{"compound": "TlFeF3", "space_group": "Cmmm", "method": "HSE06", "high-frequency relative permittivity": 3.13, "index of refraction": 1.77, "double refraction": 0.022, "reflectance R (hν < Eg)": 0.077, "electronic polarizability [Å³ per formula unit]": 7.24}
{"compound": "zinc sulfide (ZnS)", "space_group": "P3m1", "system": "at a temperature of 600 K", "method": "r2SCAN", "ω at 50% κph accumulation (100 nm grains) [1/cm]": 68, "ω at 90% κph accumulation (100 nm grains) [1/cm]": 138}